In₀.₁₂₅Al₀.₅₆₂₅Ga₀.₃₁₂₅N/GaN, coherently strained to (0001)-oriented GaN; HSE06 with spin–orbit coupling (remark: this method failed a lab check: barrier for holes); VBO (In₀.₁₂₅Al₀.₅₆₂₅Ga₀.₃₁₂₅N − GaN) -0.314 eV
β-Al₀.₅In₀.₂₅Ga₁.₂₅O₃/β-AlₓIn₁₋ₓGaO₃ (x = 0.5), coherently strained to (−201)-oriented β-Al₀.₅In₀.₅GaO₃; a dielectric-dependent hybrid with spin–orbit coupling (remark: this method failed a lab check: barrier for holes); VBO (β-Al₀.₅In₀.₂₅Ga₁.₂₅O₃ − β-Al₀.₅In₀.₅GaO₃) -0.198 eV
β-(AlₓGa₁₋ₓ)₂O₃ (x = 0.375)/β-(AlₓGa₁₋ₓ)₂O₃ (x = 0.125), coherently strained to (−201)-oriented β-Al₀.₇₅Ga₁.₂₅O₃; a dielectric-dependent hybrid with spin–orbit coupling (remark: this method failed a lab check: barrier for holes); VBO (β-Al₀.₇₅Ga₁.₂₅O₃ − β-Al₀.₂₅Ga₁.₇₅O₃) -0.117 eV
InₓGa₁₋ₓAs (x = 0.5625)/In₀.₅₆₂₅Al₀.₄₃₇₅As₀.₁₂₅P₀.₈₇₅, coherently strained to (001)-oriented InP; HSE06 with spin–orbit coupling; VBO (In₀.₅₆₂₅Ga₀.₄₃₇₅As − In₀.₅₆₂₅Al₀.₄₃₇₅As₀.₁₂₅P₀.₈₇₅) 0.482 eV; computed band gap of In₀.₅₆₂₅Ga₀.₄₃₇₅As 0.601 eV
CdₓZn₁₋ₓO (x = 0.125)/MgₓZn₁₋ₓO (x = 0.125), coherently strained to (0001)-oriented ZnO; HSE06 with spin–orbit coupling (remark: this method failed a lab check: barrier for holes); VBO (Cd₀.₁₂₅Zn₀.₈₇₅O − Mg₀.₁₂₅Zn₀.₈₇₅O) 0.144 eV
Al0.1875Ga0.8125N/In0.0625Ga0.9375N on GaN(0001); HSE06 with spin–orbit coupling (remark: this method failed a lab check: barrier for holes); VBO (Al₀.₁₈₇₅Ga₀.₈₁₂₅N − In₀.₀₆₂₅Ga₀.₉₃₇₅N) -0.224 eV
β-Al₀.₂₅In₀.₂₅Ga₁.₅O₃/β-Ga₂O₃, coherently strained to (−201)-oriented β-Al₀.₂₅In₀.₂₅Ga₁.₅O₃; a dielectric-dependent hybrid with spin–orbit coupling (remark: this method failed a lab check: barrier for holes); VBO (β-Al₀.₂₅In₀.₂₅Ga₁.₅O₃ − β-Ga₂O₃) 0.0761 eV
GaN/AlₓGa₁₋ₓN (x = 0.75), coherently strained to (0001)-oriented Al₀.₃₁₂₅Ga₀.₆₈₇₅N; HSE06 with spin–orbit coupling (remark: this method failed a lab check: barrier for holes); VBO (GaN − Al₀.₇₅Ga₀.₂₅N) 0.526 eV
In₀.₁₂₅Al₀.₈₁₂₅Ga₀.₀₆₂₅N/AlₓGa₁₋ₓN (x = 0.875), coherently strained to (10−10)-oriented AlN; HSE06 with spin–orbit coupling (remark: this method failed a lab check: barrier for holes); VBO (In₀.₁₂₅Al₀.₈₁₂₅Ga₀.₀₆₂₅N − Al₀.₈₇₅Ga₀.₁₂₅N) 0.198 eV
Sr₀.₅Pb₀.₅Sn₀.₇₅Ti₀.₂₅O₃/PbZrₓTi₁₋ₓO₃ (x = 0.25), coherently strained to (001)-oriented KNbO₃; a dielectric-dependent hybrid with spin–orbit coupling; VBO (Sr₀.₅Pb₀.₅Sn₀.₇₅Ti₀.₂₅O₃ − PbZr₀.₂₅Ti₀.₇₅O₃) -0.284 eV; computed band gap of Sr₀.₅Pb₀.₅Sn₀.₇₅Ti₀.₂₅O₃ 3.93 eV; computed band gap of PbZr₀.₂₅Ti₀.₇₅O₃ 2.48 eV
AlₓGa₁₋ₓN (x = 0.625)/AlₓGa₁₋ₓN (x = 0.875), coherently strained to (0001)-oriented GaN; HSE06 with spin–orbit coupling (remark: this method failed a lab check: barrier for holes); VBO (Al₀.₆₂₅Ga₀.₃₇₅N − Al₀.₈₇₅Ga₀.₁₂₅N) 0.125 eV
β-AlIn0.25Ga0.75O3/β-Al0.5In0.25Ga1.25O3 on β-Ga2O3(010); a dielectric-dependent hybrid with spin–orbit coupling (remark: this method failed a lab check: barrier for holes); VBO (β-AlIn₀.₂₅Ga₀.₇₅O₃ − β-Al₀.₅In₀.₂₅Ga₁.₂₅O₃) -0.165 eV